Calculated properties

melt-quenched amorphous InGaZnO4 (quench rate 270 K/ps), Ga atom (bonded to 4 O; 3.45 Å from the defect) at interstitial H (charge -1; as a hydroxyl; nearest metals Zn at 2.4 Å, Zn at 2.4 Å, In at 2.5 Å, Ga at 2.6 Å and In at 2.6 Å) | LAK on r2SCAN geometries (remark: such values missed their lab check; a learned potential made the glass; metals trap two of the electrons, and in HSE06 such forms are almost never as stable as charge +1) | ⁷¹Ga NMR quadrupolar coupling parameter C_Q: 12.9 MHz